Calculated properties

SevenNet-0+D3(BJ) (machine-learned potential) gives Al at the In position (site 1 of 4) in In4TeSe2S (No. 156) (1 out of 16) a substitution energy of -0.31 eV. DFT (PBE) predicts that Sc at the In position in GaInN2 (No. 156) (1 out of 9) has a substitution energy of -3.53 eV.